DFT results

| Compound | System | Functional | Remark | Result |
|---|---|---|---|---|
| β-Si₃N₄(0001) surface terminated with 6.0 OH nm⁻² and 6.0 NH nm⁻² | reaction O-H* + MoCp2H2 → O-MoH(C5H5)2* + H2 (MoCp2H2 = bis(cyclopentadienyl)dihydridomolybdenum), 1.50 nm² cell, gas at 10 Pa | transition-state theory on HSE06-D3(BJ)//r²SCAN+rVV10 | r2SCAN+rVV10 missed its lab check on sticking probabilities; the slab has a lower form; with estimated vibrations | log10 of the site-normalized net reaction rate in s⁻¹ at 150 °C, with competing channels neglected -11.0; log10 of the site-normalized net reaction rate in s⁻¹ at 250 °C, with competing channels neglected -8.9; log10 of the site-normalized net reaction rate in s⁻¹ at 350 °C, with competing channels neglected -7.5; log10 of the site-normalized net reaction rate in s⁻¹ at 450 °C, with competing channels neglected -6.4 |
| amorphous SiO₂ with 4.1 OH per 100 Å² of surface | reaction O-[C4H12NSi]* + HfCl4 → O-HfCl3* + [C4H12NSi]Cl at a full inhibitor layer of bis(dimethylamino)dimethylsilane (bound by SiMe2(NMe2)2 + H* → SiC4H12N* + C2H7N; 2.1 per nm²), 1.45 nm² cell, gas at 10 Pa | transition-state theory on HSE06-D3(BJ)//r²SCAN+rVV10 | not checked against measurements; from a constrained structure, not a true saddle; one patch of a glass that a learned potential made; other bonds change too; the slab has a lower form; with estimated vibrations | log10 of the site-normalized net reaction rate in s⁻¹ at 150 °C, with competing channels neglected -4.7; log10 of the site-normalized net reaction rate in s⁻¹ at 250 °C, with competing channels neglected -4.0; log10 of the site-normalized net reaction rate in s⁻¹ at 350 °C, with competing channels neglected -3.5 |
| amorphous Al₂O₃ with 7.2 OH per 100 Å² of surface | reaction [C5H7O2]* + Mo(NtBu)2(NMe2)2 → NMe2* + [C5H7O2]Mo(NtBu)2(NMe2) (Mo(NtBu)2(NMe2)2 = bis(tert-butylimido)bis(dimethylamido)molybdenum) at a full inhibitor layer of acetylacetone (enol) (bound by Hacac + OH* → C5H7O2* + H2O; 3.6 per nm²), 1.11 nm² cell, gas at 10 Pa | transition-state theory on r²SCAN+rVV10 | not checked against measurements; a lower path may exist; crowded by its periodic images; from a constrained structure, not a true saddle; one patch of a glass that a learned potential made; the final products' energy is unknown; the slab has a lower form; with estimated vibrations | log10 of the site-normalized net reaction rate in s⁻¹ at 150 °C, with competing channels neglected -69.8; log10 of the site-normalized net reaction rate in s⁻¹ at 250 °C, with competing channels neglected -57.6; log10 of the site-normalized net reaction rate in s⁻¹ at 350 °C, with competing channels neglected -49.2 |
| bare W(110) | reaction Mo(PhEt)2 → C16H19Mo* + H* (by C-H scission; Mo(PhEt)2 = bis(ethylbenzene)molybdenum) at a full inhibitor layer of butanethiol (bound by BuSH → C4H9* + S* + ½ H2; 2.7 per nm²), less one molecule per cell,, 1.48 nm² cell, gas at 10 Pa | transition-state theory on optB88-vdW//r²SCAN+rVV10 | not checked against measurements; a structure isn't fully relaxed; assumes that the H is carried off; with estimated vibrations | log10 of the site-normalized net reaction rate in s⁻¹ at 150 °C, with competing channels neglected 4.2; log10 of the site-normalized net reaction rate in s⁻¹ at 250 °C, with competing channels neglected 4.1; log10 of the site-normalized net reaction rate in s⁻¹ at 350 °C, with competing channels neglected 4.1 |
| amorphous HfO₂ with 6.7 OH per 100 Å² of surface | reaction O-H* + Hf(MeCp)2Me2 → O-Hf(MeCp)Me2* + MeCpH (Hf(MeCp)2Me2 = dimethylbis(methylcyclopentadienyl)hafnium) at a full inhibitor layer of (dimethylamino)trimethylsilane (bound by SiMe3(NMe2) + H* → SiC3H9* + C2H7N; 2.5 per nm²), less one molecule per cell,, 1.19 nm² cell, gas at 10 Pa | transition-state theory on rev-vdW-DF2//r²SCAN+rVV10 | not checked against measurements; one patch of a glass that a learned potential made; with estimated vibrations | log10 of the site-normalized net reaction rate in s⁻¹ at 150 °C, with competing channels neglected -24.4; log10 of the site-normalized net reaction rate in s⁻¹ at 250 °C, with competing channels neglected -20.3; log10 of the site-normalized net reaction rate in s⁻¹ at 350 °C, with competing channels neglected -17.4 |
| bare Ru(0001) | reaction Ru(dmpd)2 → C14H21Ru* + H* (by C-H scission; Ru(dmpd)2 = bis(2,4-dimethylpentadienyl)ruthenium) at a full inhibitor layer of (dimethylamino)trimethylsilane (bound by SiMe3(NMe2) → SiC5H14N* + ½ H2; 1.9 per nm²), less one molecule per cell,, 1.57 nm² cell, gas at 10 Pa | transition-state theory on optB88-vdW//r²SCAN+rVV10 | not checked against measurements; the inhibitors move aside, over an unknown barrier; with estimated vibrations | log10 of the site-normalized net reaction rate in s⁻¹ at 150 °C, with competing channels neglected 4.2; log10 of the site-normalized net reaction rate in s⁻¹ at 250 °C, with competing channels neglected 4.1; log10 of the site-normalized net reaction rate in s⁻¹ at 350 °C, with competing channels neglected 4.1 |